First-principles data

compound, symmetry, system, functional, remark, result, measured
GeSSe, -, sheet, HSE, -, calculated band-gap energy 0.73 eV, -
monoclinic Ru3W3P2, "Pm, #6", -, LDA, -, atomic volume 14.0 A^3/atom, -
orthorhombic NiInCo2, "Cmmm, #65", -, MACE-MPA-0 (machine-learned potential), -, GH 52.87 GPa; Hill-averaged Young's modulus 143.0 GPa; ν (Hill average) 0.352; longitudinal wave velocity of the polycrystalline aggregate 5.051 km/s; polycrystalline transverse sound velocity 2.414 km/s; ΘD (elastic) 340.9 K, -
CaCdPb, P-62m, +1% uniaxial strain along [1-100], MACE-MPA-0 (machine-learned potential), -, atomic volume 28.4 A^3/atom, -
tetragonal SiO2 (silica), "I41/amd, #141", -, SCAN, doubtful: it includes the strain energy of another functional's geometry, formation energy -2.89 eV per atom, "SiO2 (alpha, P3121): formation enthalpy -910.94 kJ/mol (298 K)"
monoclinic Re4KRbAs4, "C2/m, #12", biaxially strained by +1.5% in the (010) plane, LDA, -, a 15.32 Å; b-axis lattice constant 3.908 Å; unit-cell edge length c 7.398 Å; D_calc 8.966 g cm⁻³; ⟨dNN⟩ 2.670 Å; minimum distance from Re to its nearest neighbors 2.481 Å, -
monoclinic CrFeSiGe, "P21, #4", biaxially strained by -0.5% in the (100) plane, MACE-MPA-0 (machine-learned potential), -, atomic volume 12.4 A^3/atom, -
cubic perovskite lanthanum cobaltite, -, -, GGA-PBE, doubtful, largest local magnetic moment (spin contribution) 1.431 Bohr magnetons, -